First-principles data

low-cristobalite SiO2(101) carrying 4.9 single silanol (≡Si–OH) sites per nm², etch step (*O)3Si(CH3) + HCl(g) → (*O)2SiCl(CH3) + *OH (HCl breaking the Si-O back bond), 1.63 nm² cell | transition-state theory on HSE06-D3(BJ)//r2SCAN+rVV10 (remark: r2SCAN+rVV10 missed its lab check on barriers) | log₁₀ of the barrier-crossing rate (s⁻¹ per free site) from the gas phase at 25 °C and 1 Torr: -22.2 | log₁₀ of the barrier-crossing rate (s⁻¹ per free site) from the gas phase at 250 °C and 1 Torr: -11.7 | log₁₀ of the barrier-crossing rate (s⁻¹ per free site) from the gas phase at 600 °C and 1 Torr: -6.1 | log10 of the forward rate constant (s⁻¹) at 25 °C, starting from the adsorbed reactant: -19.8 | log10 of the forward rate constant (s⁻¹) at 250 °C, starting from the adsorbed reactant: -6.3 | log10 of the forward rate constant (s⁻¹) at 600 °C, starting from the adsorbed reactant: 0.9
Cl-passivated Si(001)-(2×1), reaction GeH2(g) + Cl* → GeH2Cl* (insertion in a surface bond) at a surface Si atom, 2.36 nm² cell | transition-state theory on HSE06-D3(BJ)//r2SCAN+rVV10 (remark: not checked against measurements) | log10 r (r in s⁻¹ per free site), from the gas phase at 1 Torr and 400 °C: 4.1 | log10 r (r in s⁻¹ per free site), from the gas phase at 1 Torr and 600 °C: 3.6 | log10 r (r in s⁻¹ per free site), from the gas phase at 1 Torr and 800 °C: 3.3 | log10 r (r in s⁻¹ per free site), from the gas phase at 1 Torr and 1000 °C: 3.1 | base-10 logarithm of the rate constant (s⁻¹) at 400 °C, with the adsorbed state as the initial state: 11.6 | base-10 logarithm of the rate constant (s⁻¹) at 600 °C, with the adsorbed state as the initial state: 11.8
otherwise H-covered Si(001) with a (2×1) reconstruction, reaction SiH2Cl2(g) → SiH2Cl* + Cl* (dissociative adsorption; SiH2Cl goes to the Si atom and Cl to the Ge atom) at neighbouring atoms of two dimers in one row (bare Si and bare Ge), 2.36 nm² cell | transition-state theory on rev-vdW-DF2//r2SCAN+rVV10 (remark: r2SCAN+rVV10 missed its lab check on barriers) | log10 r (r in s⁻¹ per free site), from the gas phase at 1 Torr and 400 °C: 3.4 | log10 r (r in s⁻¹ per free site), from the gas phase at 1 Torr and 600 °C: 3.0 | log10 r (r in s⁻¹ per free site), from the gas phase at 1 Torr and 800 °C: 2.8 | log10 r (r in s⁻¹ per free site), from the gas phase at 1 Torr and 1000 °C: 2.7